Calculated properties

| Formula | Symmetry | Case | Theory | Remark | Result | experiment |
|---|---|---|---|---|---|---|
| NbCd₃ | Pm3̄m | - | r2SCAN meta-GGA | - | near-Fermi-level density of states (DOS, window half-width ≈ 0.2 eV) 0.418 states/eV per atom; Fermi-surface average of vF 4.856 10⁵ m/s; Voigt–Reuss–Hill shear modulus 52.86 GPa; aggregate Young's modulus Y (VRH) 136.0 GPa; elastic constant C11 154.9 GPa; elastic constant C12 81.89 GPa | - |
| NiCo₂Cd₃ | P4/mmm | lattice parameters set to NiCo₂Al₃ values | PET-OMat-S (machine-learned potential) | without LO-TO splitting | top zone-centre optical mode 332 cm^-1 | - |
| Ga₃N₂P | I4̄m2 | - | DFT (PBEsol) | without LO-TO splitting | top zone-centre optical mode 581 cm^-1 | - |
| TiVMoCo | Imm2 | - | r2SCAN meta-GGA | - | near-Fermi-level density of states (DOS, window half-width ≈ 0.4 eV) 0.729 states/eV per atom | - |
| β′-MoO3 | P21/c | - | DFT (PBEsol) | - | lowest ω_opt(Γ) (< 0 if imaginary) -25.57 cm^-1 | - |
| GeTiO₄ | P2₁/c | - | DFT (PBEsol) | - | lowest ω_opt(Γ) (< 0 if imaginary) 36.24 cm^-1; mean phonon thermal conductivity κph at a temperature of 300 K 7.391 W m-1 K-1; average lattice thermal conductivity of the isotopically pure crystal at 300 K 7.444 W m-1 K-1 | - |
| MgCu2GeTe4 | I-42m | at 6 GPa | r2SCAN meta-GGA | - | volumetric strain -9.128 % | - |
| Cd₂Zn₅O₇ | R3m | - | DFT (PBEsol) | - | volume per atom 12.9 Å^3/atom | - |
| AuGa₅ | P6̄2m | - | HSE06 hybrid DFT | doubtful: it relaxed to a cell whose proportions differ from the given one's by over 8% | lowest ω_opt(Γ) (< 0 if imaginary) 15.18 cm^-1 | - |
| Mg₃Hg₅S₆Se₂ | P3m1 | - | HISS | - | electron band mass 0.14 m_e | - |
| ferroelectric sodium nitrite | - | - | DFT (PBEsol) | - | formation energy from the elements -0.95 eV per atom | formation enthalpy -359.4 kJ/mol (298 K) |
| MgY₂ZrN₄ | I4̄2m | lattice parameters set to MgIn₂ZrN₄ values | DFT (PBEsol) | without LO-TO splitting | top zone-centre optical mode 714 cm^-1 | - |
| La₅AuS₈ | I4̄ | - | DFT (PBEsol) | without LO-TO splitting | top zone-centre optical mode 284 cm^-1 | - |
| Mg₂ZnS₂Se | Cmc2₁ | - | HSE12 | - | volume per atom 22.8 Å^3/atom | - |
| CaZn₄S₄Se | R3m | - | vdW-DF-cx | - | formation energy from the elements -1.03 eV per atom | - |
| h-boron nitride | - | under +3% shear between [112̄0] and [11̄00] | HSE06+BSE | - | exciton binding energy (lowest direct state) 0.805 eV; first bright exciton energy EX 5.184 eV; BSE refractive index at 589 nm 2.189 | unstrained BN (hexagonal, P63/mmc): exciton binding energy 150 meV, or 0.15 eV (approximate), refractive index 1.8 |
| MgYZnGe₂ | P3m1 | - | DFT (PBEsol) | - | incompressibility 68 GPa | - |
| ZrGaIn2 | I4/mmm | - | r2SCAN meta-GGA | without LO-TO splitting | top zone-centre optical mode 190 cm^-1 | - |
| MnZn₂CoSe₄ | P4̄2m | [001] axis strained uniaxially by -0.75% | MACE-MPA-0 (machine-learned potential) | doubtful: it relaxed to a cell whose proportions differ from the given one's by over 8%; without LO-TO splitting | top zone-centre optical mode 200 cm^-1 | - |
| NaBeBi | P6₃/mmc | - | DFT (PBEsol) | doubtful | ⟨ε∞⟩ 12.93; mean phonon thermal conductivity κph at a temperature of 300 K 4.731 W m-1 K-1; 300 K lattice thermal conductivity (LTC) transverse to the c axis 6.633 W m-1 K-1; average lattice thermal conductivity of the isotopically pure crystal at 300 K 4.731 W m-1 K-1; n_avg (long-wavelength limit, mean over directions) 3.595 | - |
| Zr₈AsP₃ | I4mm | - | DFT (PBEsol) | - | formation energy from the elements -1.06 eV per atom | - |
| IrCuAl₄ | I422 | - | DFT (PBEsol) | - | near-Fermi-level density of states (DOS, window half-width ≈ 0.2 eV) 0.370 states/eV per atom; free-carrier plasma energy averaged over all directions 5.681 eV; ωp (basal plane) 6.044 eV; Drude ħω_p (c-axis component) 4.874 eV; direction-averaged ρλ 11.52 10⁻¹⁶ Ω m²; bulk resistivity × MFP, basal plane 10.15 10⁻¹⁶ Ω m² | - |
| In₂BiAs | I4̄2d | - | DFT (PBEsol) | - | formation energy from the elements -0.05 eV per atom | - |
| CsLiCdO2 | C2/m | - | HSE06 hybrid DFT | - | D_calc 5.488 g cm⁻³; average nearest-neighbor distance 2.257 Å; lattice parameter along the a axis 11.54 Å; lattice parameter b 3.630 Å; c-axis length 9.110 Å; lattice angle β of the conventional cell 115.7 degrees | - |
| KCuS | P-6m2 | - | DFT (PBEsol) | - | lowest ω_opt(Γ) (< 0 if imaginary) 114.8 cm^-1; 300 K lattice thermal conductivity (LTC) transverse to the c axis 5.645 W m-1 K-1; lattice thermal conductivity in the c direction at 300 K 2.172 W m-1 K-1 | - |
| Ir4Cu3 | R3 | - | DFT (PBEsol) | - | volume per atom 13.1 Å^3/atom | - |
| SiGe | Imm2 | - | PBEsol on HSE06 bands + spin-orbit coupling | doubtful | one-third of the trace of the electron mobility tensor at 300 K 4836 cm²/Vs; mean electron mobility in the plane of strain at 300 K 4227 cm²/Vs; μn (300 K, normal to strain plane) 6056 cm²/Vs; 300 K hole mobility μp, avg. over crystal directions 1707 cm²/Vs; hole mobility at 300 K averaged over directions in the strained plane 1332 cm²/Vs; component of the hole mobility tensor normal to the strained plane at 300 K 2457 cm²/Vs | - |
| GaAl2N3 | I-4m2 | +2.4% uniaxial strain along [100], other dimensions held | r2SCAN meta-GGA | - | strain energy per atom 7.528 meV atom⁻¹; uniaxial tensile stress (negative in compression) 9.453 GPa | - |
| bismuth orthoniobate | Cmc2₁ | [010] axis strained uniaxially by +2.25% | r2SCAN meta-GGA | - | lattice parameter along the a axis 3.901 Å; lattice parameter b 15.44 Å; c-axis length 5.641 Å; D_calc 7.151 g cm⁻³; average nearest-neighbor distance 2.019 Å; minimum first-shell coordination distance d_min of Bi 2.265 Å | unstrained BiNbO4 (phase not stated): density 7.297 g/cm³ (from XRD lattice parameters) |
| lithium hexahydridoplatinate(IV) | Fm3̄m | - | r2SCAN meta-GGA | - | static dielectric constant κ 12.3 | - |
| HfCoZn | Cmcm | - | HSE06 hybrid DFT | without LO-TO splitting | top zone-centre optical mode 263 cm^-1 | - |
| Sr2AlNbO6 | Fm-3m | +4.5% uniaxial strain along [111] | M08-HX | - | computed VBM–CBM gap 7.43 eV | - |